DFT results

Task: estimate the the study of a defect (r2SCAN+rVV10, along one configuration coordinate) result for B on C's site in T2-MgAl2C2 in P-3m1.
Answer: room-temperature linewidth of the acceptor emission band 0.40 eV and total Huang-Rhys (HR) factor of the defect centre 5.8

Q: What does the study of a defect (r2SCAN, along one configuration coordinate) give for Zr_Nb in sulvanite copper niobium sulfide in P-43m, #215?
A: The room-temperature linewidth of the acceptor emission band is 0.08 eV.

Task: estimate the the study of a defect (r2SCAN+rVV10, along one configuration coordinate) result for P_S in layered monoclinic germanium disulfide.
Answer: room-temperature linewidth of the acceptor emission band 0.33 eV and total Huang-Rhys (HR) factor of the defect centre 9.4

Q: What does the study of a defect (r2SCAN, along one configuration coordinate) give for As_Se in copper selenophosphate in Pmn21, #31?
A: The room-temperature linewidth of the acceptor emission band is 0.14 eV.